Calculated properties

formula	space group	functional	calculated energy band gap [eV]
Li2Mn2OF6	P-1	HSE06	3.52
Ba2AgTeO6	Fm-3m	HSE06	0.00
NaHBrCl	Cm	HSE06	5.82
Ca3BN2I3	R32	HSE06	4.67